Task: estimate the DFT-r2SCAN result for a Cd_In center (4-fold site) in ordered InGa0.5Al0.5O3 (Cm) (1 out of 6).
Answer: net spin moment of the cell 1 μB and largest spin moment on one atom 0.171 μB

Task: estimate the MACE-MPA-0 (machine-learned potential) result for the nickel monoaluminide (001) surface (P2_13) (film thickness 9.3 Å).
Answer: surface energy 1.8 J/m²

Task: estimate the vdW-DF-cx result for ordered NbBr2.5Cl1.5 (Cm).
Answer: electron effective mass 1.53 electron masses

Task: estimate the DFT-r2SCAN result for a Se_S⁰ center in NbPtSSe3 (P3m1) (supercell size: 24 atoms).
Answer: density of states within about 0.4 eV of the Fermi level 0.411 states/eV per atom